Computed values

InN(0001) with co-adsorbed H on surrounding sites, reaction C2H5* → H* + C2H4(g) (β-hydride elimination; the group's β H atom goes to the In atom that bore the alkyl) at two neighbouring top atoms (In-C2H5 and In-H), three-quarters of the surface atoms H-terminated, A = 1.30 nm² per cell by HSE06-D3(BJ)//r²SCAN+rVV10 (remark: not checked against measurements) => activation barrier (largest rise from a minimum to a saddle) 1.18 eV, reverse barrier (from an intermediate) 1.10 eV, overall barrier (largest rise from any state to a later one, desorption included) 1.65 eV
amorphous indium gallium zinc oxide with an atomic ratio of In:Ga:Zn = 1:3:6, O atom (bonded to 1 Ga and 3 Zn at 1.96 to 2.06 Å), pristine, quenched model 6 by HSE06 on r²SCAN geometries (remark: such values missed their lab check; a learned potential made the glass) => quadrupole coupling C_Q of ¹⁷O 3.38 MHz
Ga-Zn-O in the amorphous phase (Ga:Zn at. ratio 2:1), Zn atom (bonded to 4 O; 3.46 Å from the defect) at an O vacancy holding one H (charge +1; as H on metal; the missing O was bonded to 3 Ga; nearest metals Ga at 1.6 Å, Ga at 2.7 Å, Ga at 3.2 Å, Ga at 3.4 Å and Zn at 3.4 Å) by DFT (r2SCAN) (remark: not checked against measurements; a learned potential made the glass; without the cell's charged background, about 0.2 eV higher per unit of positive charge; with the core hole its sign may differ) => initial-state Zn 1s binding-energy shift (relative to its element's mean in the defect-free film) 0.49 eV, initial-state Zn 1s binding-energy shift (relative to the same atom without the defect) -0.10 eV
supported Ag4 cluster on low-cristobalite SiO2(101) covered with OSiMe3 at 2.4 groups/nm² and OH at 2.4 groups/nm², lowest-energy isomer identified, without surface reaction by HSE06+D3(BJ)//r²SCAN+rVV10 (remark: the same calculation in r2SCAN+rVV10 missed its lab check; an atom lies within the surface; may include a change of the surface itself) => binding energy per atom against isolated adatoms (positive if bound) 0.97 eV
an O vacancy in amorphous In-Al-Zn oxide (In:Al:Zn = 3:1:2), 24 sampled sites that can trap electrons, Fermi level at the conduction band minimum by hybrid DFT (HSE06) (remark: a learned potential made the glass; not checked against measurements) => share of sites whose stable charge is +2 71 %, share of sites whose stable charge is 0 29 %
non-crystalline Ga2O3, O atom (bonded to 3 Ga; 2.53 Å from the defect) at an O vacancy holding one H (charge -1; as H on metal; the missing O was bonded to 3 Ga; nearest metals Ga at 1.6 Å, Ga at 1.9 Å, Ga at 2.1 Å, Ga at 3.2 Å and Ga at 3.4 Å) by HSE06 on r²SCAN geometries (remark: such values missed their lab check; a learned potential made the glass; metals trap two of the electrons) => quadrupole coupling C_Q of ¹⁷O 6.79 MHz
diffusion of the pair of substitutional P and a vacancy on Ti sites in bulk C54 TiSi2 by DFT (r2SCAN) (remark: not checked against measurements; the defect's lowest form includes an antisite, and might come apart; a path might leave an antisite behind) => migration barrier 2.38 eV
the reaction Cu(P(CH3)3)(Cp)* → Cu(P(CH3)3)* + (Cp)* on Cu(111) by harmonic transition-state theory on RPBE//rev-vdW-DF2 (remark: no saddle, as the path falls straight to the products) => log10 of the backward rate constant in s⁻¹ (300 °C, per site at unit coverages) 8.4, log10 of the reaction probability per collision from the gas (300 °C) -7.2